Calculated properties

- non-crystalline In2O3, In atom (bonded to 5 O; to 6 O without the defect; 2.17 Å from the defect) at an O vacancy holding one H (charge +1; as H on metal; the missing O was bonded to 3 In; nearest metals In at 2.1 Å, In at 2.2 Å, In at 2.3 Å, In at 3.1 Å and In at 3.2 Å): HSE06 on r2SCAN geometries (remark: such values missed their lab check, which had only other elements; a learned potential made the glass) nuclear quadrupole interaction constant C_Q(¹¹⁵In) -250 MHz
- amorphous oxide of In and Zn in the atomic ratio 5:1, In atom (bonded to 5 O; 3.84 Å from the defect) at interstitial H (charge -1; as H on metal; nearest metals In at 1.8 Å, In at 1.9 Å, In at 3.0 Å, In at 3.5 Å and Zn at 3.6 Å): LAK on r2SCAN geometries (remark: such values missed their lab check, which had only other elements; a learned potential made the glass; usually not the lowest form at this charge; the sign means little, as η is near 1) nuclear quadrupole interaction constant C_Q(¹¹⁵In) 199 MHz
- amorphous oxide of In and Ga in the atomic ratio 1:1, In atom (bonded to 4 O and 1 H; to 5 O without the defect; 2.03 Å from the defect) at an O vacancy with one H 4.3 Å away (charge -1; as H on metal; the missing O was bonded to 1 In and 2 Ga; the metals nearest to the vacant site are Ga at 1.6 Å, Ga at 1.7 Å, In at 1.8 Å, Ga at 2.7 Å and Ga at 4.2 Å): HSE06 on r2SCAN geometries (remark: such values missed their lab check, which had only other elements; a learned potential made the glass; metals trap two of the electrons, and in HSE06 such forms are almost never as stable as charge +1; the sign means little, as η is near 1) nuclear quadrupole interaction constant C_Q(¹¹⁵In) 113 MHz
- amorphous indium gallium zinc oxide with an atomic ratio of In:Ga:Zn = 3:1:1, In atom (bonded to 5 O; to 6 O without the defect; 2.65 Å from the defect) at interstitial H (charge +1; as a hydroxyl; nearest metals Zn at 2.3 Å, Zn at 2.5 Å, In at 2.6 Å, In at 2.8 Å and In at 2.8 Å): HSE06 on r2SCAN geometries (remark: such values missed their lab check, which had only other elements; a learned potential made the glass; includes a lasting rearrangement of the glass; the sign means little, as η is near 1) nuclear quadrupole interaction constant C_Q(¹¹⁵In) 212 MHz
- amorphous indium gallium zinc oxide with an atomic ratio of In:Ga:Zn = 4:1:1, In atom (bonded to 5 O; 3.40 Å from the defect) at interstitial H (charge +1; as a hydroxyl; nearest metals Zn at 2.5 Å, In at 2.6 Å, In at 2.6 Å, In at 3.3 Å and Zn at 3.4 Å): LAK on r2SCAN geometries (remark: such values missed their lab check, which had only other elements; a learned potential made the glass) nuclear quadrupole interaction constant C_Q(¹¹⁵In) -198 MHz
- amorphous indium gallium zinc oxide with an atomic ratio of In:Ga:Zn = 3:2:1, In atom (bonded to 5 O at 2.07 to 2.19 Å) (the lower in coupling of 2 such), defect-free, quenched sample 6: DFT-r2SCAN (remark: such values missed their lab check, which had only other elements; a learned potential made the glass) nuclear quadrupole interaction constant C_Q(¹¹⁵In) -90 MHz, quadrupolar asymmetry parameter ηQ 0.75
- amorphous oxide of In and Ga in the atomic ratio 1:2, In atom (bonded to 5 O; 3.67 Å from the defect) at an O vacancy (charge +2; the missing O was bonded to 1 In and 2 Ga; nearest metals Ga at 2.1 Å, Ga at 2.2 Å, In at 2.9 Å, In at 3.3 Å and Ga at 3.4 Å): DFT-r2SCAN (remark: such values missed their lab check, which had only other elements; a learned potential made the glass) nuclear quadrupole interaction constant C_Q(¹¹⁵In) 314 MHz, quadrupolar asymmetry parameter ηQ 0.57
- amorphous oxide of In and Zn in the atomic ratio 2:1, In atom (bonded to 5 O; to 6 O without the defect; 2.46 Å from the defect) at an O vacancy holding one H (charge -1; as H on metal; the missing O was bonded to 4 In; nearest metals In at 2.0 Å, In at 2.2 Å, In at 2.3 Å, In at 2.6 Å and Zn at 3.5 Å): HSE06 on r2SCAN geometries (remark: such values missed their lab check, which had only other elements; a learned potential made the glass; it may ionize in a larger cell; metals trap two of the electrons, and in HSE06 such forms are almost never as stable as charge +1) nuclear quadrupole interaction constant C_Q(¹¹⁵In) -122 MHz
- amorphous indium gallium zinc oxide with an atomic ratio of In:Ga:Zn = 2:1:3, In atom (bonded to 6 O at 2.10 to 2.30 Å), defect-free, quenched sample 3: DFT-r2SCAN (remark: such values missed their lab check, which had only other elements; a learned potential made the glass) nuclear quadrupole interaction constant C_Q(¹¹⁵In) -141 MHz, quadrupolar asymmetry parameter ηQ 0.53
- amorphous In-Ga oxide (In:Ga = 2:1), In atom (bonded to 5 O at 2.06 to 2.18 Å), defect-free, quenched sample 6: HSE06 on r2SCAN geometries (remark: such values missed their lab check, which had only other elements; a learned potential made the glass) nuclear quadrupole interaction constant C_Q(¹¹⁵In) -184 MHz
- amorphous indium gallium zinc oxide with an atomic ratio of In:Ga:Zn = 2:3:1, In atom (bonded to 6 O; 3.78 Å from the defect) at an O vacancy holding one H (charge +1; as H on metal; the missing O was bonded to 2 In and 2 Ga; nearest metals In at 2.1 Å, Ga at 2.2 Å, Ga at 2.4 Å, In at 2.5 Å and Zn at 2.9 Å): LAK on r2SCAN geometries (remark: such values missed their lab check, which had only other elements; a learned potential made the glass) nuclear quadrupole interaction constant C_Q(¹¹⁵In) -131 MHz
- non-crystalline InGaZnO4, In atom (bonded to 5 O; 2.68 Å from the defect) at an O vacancy holding two H (charge 0; as one H on metal and a hydroxyl; the missing O was bonded to 3 In; nearest metals In at 2.0 Å, In at 2.2 Å, In at 2.3 Å, Zn at 3.0 Å and In at 3.2 Å): LAK on r2SCAN geometries (remark: such values missed their lab check, which had only other elements; a learned potential made the glass; includes a lasting rearrangement of the glass) nuclear quadrupole interaction constant C_Q(¹¹⁵In) 404 MHz